crystal	symmetry	system	functional	remark	result
clean Si(001)-(2×1) with rebonded SB steps	-	reaction Si3H8(g) → SiH(SiH3)2* + H* (dissociative adsorption) at two neighbouring rebonded atoms at a step's foot (bare Si and bare Si), cell cross-section 4.73 nm² parallel to the surface	r²SCAN+rVV10	other bonds change too; the steps were kept buckled, though a level form with spins is lower in some methods	zero-point vibrational contribution to the activation energy out of the adsorbed precursor state -0.03 eV; ZPE contribution to the saddle-point energy relative to the separated reactants -0.03 eV; ZPE(adsorbed state before reaction) − ZPE(separated reactants) 0.00 eV
reaction Pt(CH2CHCH2)2(g) + 2 SiH3Cl(g) → PtSi(s) + 2 CH3CHCH2(g) + SiCl2(g) + 2 H2(g)	-	-	ωB97M(2) with measured sublimation enthalpies and rev-vdW-DF2's formation energy of the solid	the same calculation in ωB97M-V missed its lab check	ΔH<sub>rxn</sub>(298 K) -1.87 eV
monoclinic hafnia	P2<sub>1</sub>/c, No. 14	Ir dopant on a Hf site, M<sub>tot</sub> = 1 μ_B at q = -4, M<sub>tot</sub> = 0 μ_B at q = -5, metastable state at q = -4	DFT (r2SCAN)	it has rearranged away from the named sites; one charge is never the lowest (negative U); the host also self-traps holes; such barriers missed their lab check, and real ones can be far lower	activation barrier for capture of a hole at charge -5, Marcus model 1.58 eV
perovskite SrTiO<sub>3</sub>:Zr (1 Zr_Ti per 4 f.u.)	-	epitaxial (001) film, -1% misfit strain, single-domain P1 phase, pseudocubic frame with a ≤ b, at 0 K and constant strain	DFT (PBEsol)	the same calculation in r2SCAN+rVV10 missed its lab check; a very soft mode makes the permittivity uncertain normal to the film; for one orientation of the dopants; the cell is polar, so this may be a frozen ferroelectric's response; its symmetry isn't settled; omits the quantum motion that keeps real SrTiO3 non-polar	average static permittivity ⟨ε<sub>s</sub>⟩ 161; through-thickness static relative permittivity 50.1; static dielectric constant ε<sub>0</sub> in the a direction 211; static permittivity ε<sub>b</sub> 221; static permittivity parallel to the c axis 50.0
Cl atom adsorbed on the clean Pd(111) surface	-	surface concentration 0.95E14 cm-2	RPBE	the same calculation in r2SCAN+rVV10 missed its lab check	energy of adsorption, negative when adsorption is favorable -2.71 eV; adsorption energy per half Cl<sub>2</sub> molecule consumed, free Cl<sub>2</sub> as reference -1.41 eV
an isolated pair of neutral S and Re atoms	-	lowest electronic state found, positive if the Re end is positive	scalar-relativistic r²SCAN	-	dipole moment at a separation of 0.6 Å -0.47 D; dipole moment at a separation of 0.7 Å 0.21 D; dipole moment at a separation of 0.8 Å 1.10 D; dipole moment at a separation of 0.9 Å 1.34 D; dipole moment at a separation of 1 Å 1.70 D; dipole moment at a separation of 1.1 Å -1.71 D
electron-induced heterolysis of gas-phase Al(AsH<sub>3</sub>) into the Al anion and the AsH<sub>3</sub> cation	-	-	PBE0-D3(BJ)//ωB97X-D3(BJ)	not checked against measurements	thermodynamic energy threshold E<sub>thr</sub> at 0 K 9.53 eV
4H-silicon carbide	-	Ag dopant on a C site, Wyckoff 2b site, 4-fold coordinated by Si, mean neighbour distance 1.88 Å	DD-RSH-CAM	less sure for a partly filled d or f shell	(3+/2+) thermodynamic transition level above the valence band edge 1.26 eV; (3+/2+) thermodynamic transition level below the conduction band edge 2.07 eV
hexagonal La2O3	P-3m1	Mn on La's site, net spin 3 μB at charge +1 and 4 μB at charge 0, in a metastable form at charge +1	hybrid DFT (HSE06)	one charge is never the lowest (negative U); may be a broken-symmetry spin state; such energies were too low in their lab check	vertical emission energy for radiative electron capture at charge state +1 3.47 eV
amorphous Al<sub>2</sub>O<sub>3</sub> with 7.2 OH groups/nm²	-	F atom (bonded to Ta; one of 4 alike) of intact adsorbed TaF5, areal coverage of 0.90 per square nanometer	r²SCAN ΔSCF on r²SCAN+rVV10 geometries	not checked against measurements; one small patch, and a learned potential made the glass; the surface is metastable, as it has a lower form; a bond of the surface opens	E<sub>B</sub>(F 1s) − E<sub>B</sub>(F 1s of gaseous TaF<sub>5</sub>, site bonded to Ta at 1.88 Å) -3.03 eV; initial-state part of the F 1s shift (relative to F bonded to Ta in gaseous TaF5, 1.88 Å from its heavy neighbour) -1.98 eV; final-state (screening) part of the F 1s shift (relative to F bonded to Ta in gaseous TaF5, 1.88 Å from its heavy neighbour) -1.05 eV
gaseous V(O)H	-	name: hydridooxovanadium	binary-encounter-Bethe (BEB) theory on Hartree-Fock orbitals with an ωB97M-V threshold	not checked against measurements; Hartree-Fock's electronic state may differ from DFT's	electron-impact ionisation rate coefficient for Maxwellian electrons at kT = 2 eV 2.4e-16 m³/s; electron-impact ionisation rate coefficient for Maxwellian electrons at kT = 3 eV 1.7e-15 m³/s; electron-impact ionisation rate coefficient for Maxwellian electrons at kT = 5 eV 9.4e-15 m³/s; electron-impact ionisation rate coefficient for Maxwellian electrons at kT = 10 eV 4.3e-14 m³/s
gaseous TaCl4Br⁻	-	doublet, anion of: bromotetrachlorotantalum	ωB97X-D3(BJ)	-	smallest tantalum–chlorine internuclear separation (central atom to ligand) 2.324 angstrom; longest Ta–Cl distance from the central atom to a ligand 2.403 angstrom; Ta–Br separation 2.482 angstrom; smallest angle between Ta–Br and Ta–Cl bonds at the same Ta atom 90 degrees; max. bond angle Br-Ta-Cl 117 degrees; narrowest Cl–Ta–Cl angle 90 degrees
free-standing (001) slab of monoclinic (P21/c) HfO<sub>2</sub> with 6 cation layers	-	2×1 cell, bare, doped with 2 La for Hf and 1 O vacancy per 53 Å² cell, dopants in the second cation layer	one-shot HSE06 on r²SCAN+rVV10 orbitals and geometries	not checked against measurements	E<sub>sol</sub> (from h-La<sub>2</sub>O<sub>3</sub>, releasing m-HfO<sub>2</sub>) 0.565 eV per La
the reaction SiClOH* → OH* + SiCl* on Si-terminated hexagonal MoSi2(10-11)	-	-	r²SCAN+rVV10//rev-vdW-DF2	not checked against measurements	surface reaction energy ΔE, each adsorbate in its own cell -0.29 eV
non-crystalline InGaZnO<sub>4</sub> formed by cooling at 3 kelvin per picosecond	-	In atom (bonded to 6 O; 2.90 Å from the defect) at interstitial H (charge -1; as H on metal; nearest metals Ga at 1.7 Å, Zn at 1.8 Å, Ga at 2.5 Å, In at 2.9 Å and In at 3.2 Å)	HSE06 on r²SCAN geometries	such values missed their lab check, which had only other elements; a learned potential made the glass; usually not the lowest form at this charge	indium-115 quadrupolar coupling C_Q -332 MHz
non-crystalline In<sub>2</sub>O<sub>3</sub>	-	In atom (bonded to 5 O; 3.32 Å from the defect) at interstitial H (charge +1; as a hydroxyl; nearest metals In at 2.5 Å, In at 2.6 Å, In at 2.9 Å, In at 3.1 Å and In at 3.3 Å)	DFT (r2SCAN)	such values missed their lab check, which had only other elements; a learned potential made the glass; the structure isn't a minimum in HSE06	indium-115 quadrupolar coupling C_Q -122 MHz; electric-field-gradient (EFG) asymmetry η 0.59